First-principles data

compound & method & result \\
\hline
Se for Si in plane 2 (site 4, with 2 Ti and 3 Si as neighbours) at a contact of amorphous Ti0.50Si0.50 on Si, sample 23 & PET-MAD (a learned potential, unrelaxed) & segregation energy from the bulk -1.46 eV \\
P_Si at the a-Zr$_{0.50}$Si$_{0.50}$/Si contact (sample 2, plane 2, site 2, neighbours: 1 Zr, 4 Si) & r2SCAN (unrelaxed) & segregation energy from the bulk -0.477 eV; shift of the electron barrier -0.252 eV \\
B-doped a-Ti$_{0.50}$(Si,Ge)0.50/Si$_{0.5}$Ge$_{0.5}$ contact sample 6 (dopant on Si site 3, layer 1, coordination: 4 Ti + 2 Si) & PET-MAD (a learned potential, unrelaxed) & segregation energy from the bulk 0.0877 eV \\
As for Si in the film (site 7, with 7 Ti, 2 Ge and 1 Si as neighbours) at a contact of amorphous Ti0.50(Si,Ge)0.50 on Si0.5Ge0.5, wide sample 3 & HSE06 (unrelaxed) & segregation energy from the bulk -1.05 eV; shift of the electron barrier -0.0404 eV \\